a-InGaZnO (In:Ga:Zn = 2:1:1), Ga atom (neighbours O at 1.86, 1.87, 1.95, 1.95 and 1.97 Å; nearest metal In at 2.95 Å; 5.31 Å from the defect) at an O vacancy with one H 2.4 Å away (charge 0; as H on metal; the missing O was bonded to 1 In and 2 Ga; the metals nearest to the vacant site are In at 1.8 Å, In at 2.4 Å, Ga at 2.6 Å, Zn at 3.0 Å and Ga at 3.5 Å) | LAK on r2SCAN geometries (remark: not checked against measurements; a learned potential made the glass; the isotropic part lacks core polarization; this form is never the stable one in HSE06) | isotropic hyperfine parameter for ⁶⁹Ga 24.7 MHz | smallest-magnitude principal value of the ⁶⁹Ga hyperfine tensor 23.2 MHz | principal ⁶⁹Ga hyperfine coupling constant of intermediate magnitude 23.4 MHz | principal ⁶⁹Ga HFCC (largest in magnitude) 27.5 MHz
amorphous indium-gallium oxide (3:1 In:Ga), Ga atom (neighbours O at 1.82, 1.82 and 1.95 Å; nearest metal In at 3.05 Å; 1.74 Å from the defect) with the most spin in its sphere at an O vacancy (charge +1; the missing O was bonded to 2 In and 1 Ga; nearest metals Ga at 1.7 Å, In at 2.3 Å, In at 2.4 Å, In at 3.1 Å and Ga at 3.5 Å) | HSE06 on r2SCAN geometries (remark: not checked against measurements; a learned potential made the glass; this method's Ga and In couplings were 30 to 70% too small in two measured radicals; the isotropic part lacks core polarization; this form is never the stable one in HSE06) | isotropic hyperfine parameter for ⁶⁹Ga 1750 MHz | smallest-magnitude principal value of the ⁶⁹Ga hyperfine tensor 1679 MHz | principal ⁶⁹Ga hyperfine coupling constant of intermediate magnitude 1681 MHz | principal ⁶⁹Ga HFCC (largest in magnitude) 1890 MHz
amorphous gallium-zinc oxide (2:1 Ga:Zn), Ga atom (neighbours O at 1.86, 1.87, 1.87 and 1.88 Å; nearest metal Zn at 2.83 Å; 4.24 Å from the defect) at an O vacancy holding one H (charge 0; as H on metal; the missing O was bonded to 2 Ga and 1 Zn; nearest metals Zn at 1.7 Å, Ga at 1.8 Å, Ga at 2.2 Å, Zn at 3.8 Å and Zn at 3.8 Å) | r2SCAN (remark: not checked against measurements; a learned potential made the glass; the structure isn't a minimum in HSE06; it may ionize in a larger cell; this method's Ga and In couplings were 30 to 70% too small in two measured radicals; the isotropic part lacks core polarization; this form is never the stable one in HSE06) | isotropic hyperfine parameter for ⁶⁹Ga 142 MHz | smallest-magnitude principal value of the ⁶⁹Ga hyperfine tensor 139 MHz | principal ⁶⁹Ga hyperfine coupling constant of intermediate magnitude 139 MHz | principal ⁶⁹Ga HFCC (largest in magnitude) 148 MHz
amorphous Ga2O3 (a-Ga2O3), Ga atom (neighbours O at 1.84, 1.86, 1.86, 1.94 and 2.10 Å; nearest metal Ga at 2.87 Å; 4.7 Å from the defect) at an O vacancy with one H 2.9 Å away (charge 0; as H on metal; the missing O was bonded to 3 Ga; the metals nearest to the vacant site are Ga at 1.4 Å, Ga at 1.8 Å, Ga at 2.6 Å, Ga at 3.4 Å and Ga at 3.5 Å) | HSE06 on r2SCAN geometries (remark: not checked against measurements; a learned potential made the glass; this method's Ga and In couplings were 30 to 70% too small in two measured radicals; the isotropic part lacks core polarization; this form is never the stable one in HSE06) | isotropic hyperfine parameter for ⁶⁹Ga 58.2 MHz | smallest-magnitude principal value of the ⁶⁹Ga hyperfine tensor 55.3 MHz | principal ⁶⁹Ga hyperfine coupling constant of intermediate magnitude 55.5 MHz | principal ⁶⁹Ga HFCC (largest in magnitude) 63.7 MHz
a-InGaZnO (In:Ga:Zn = 4:2:3), Ga atom (neighbours O at 1.84, 1.86 and 1.90 Å; nearest metal Zn at 3.14 Å; 1.94 Å from the defect) with the most spin in its sphere at an O vacancy holding one H (charge 0; as H on metal; the missing O was bonded to 1 In, 1 Ga and 2 Zn; nearest metals Zn at 1.8 Å, Ga at 1.9 Å, Zn at 2.1 Å, In at 2.6 Å and Zn at 3.3 Å) | r2SCAN (remark: not checked against measurements; a learned potential made the glass; it may ionize in a larger cell; this method's Ga and In couplings were 30 to 70% too small in two measured radicals; the isotropic part lacks core polarization; this form is never the stable one in HSE06) | isotropic hyperfine parameter for ⁶⁹Ga 2290 MHz | smallest-magnitude principal value of the ⁶⁹Ga hyperfine tensor 2235 MHz | principal ⁶⁹Ga hyperfine coupling constant of intermediate magnitude 2236 MHz | principal ⁶⁹Ga HFCC (largest in magnitude) 2400 MHz
amorphous gallium-zinc oxide (1:2 Ga:Zn), Ga atom (neighbours O at 1.83, 1.84, 1.89 and 1.91 Å; nearest metal Zn at 3.09 Å; 4.34 Å from the defect) at an O vacancy with one H 2.1 Å away (charge 0; as H on metal; the missing O was bonded to 1 Ga and 3 Zn; the metals nearest to the vacant site are Ga at 1.7 Å, Zn at 2.1 Å, Zn at 2.4 Å, Zn at 2.4 Å and Zn at 3.3 Å) | r2SCAN (remark: not checked against measurements; a learned potential made the glass; it may ionize in a larger cell; this method's Ga and In couplings were 30 to 70% too small in two measured radicals; the isotropic part lacks core polarization; this form is never the stable one in HSE06) | isotropic hyperfine parameter for ⁶⁹Ga 130 MHz | smallest-magnitude principal value of the ⁶⁹Ga hyperfine tensor 127 MHz | principal ⁶⁹Ga hyperfine coupling constant of intermediate magnitude 127 MHz | principal ⁶⁹Ga HFCC (largest in magnitude) 137 MHz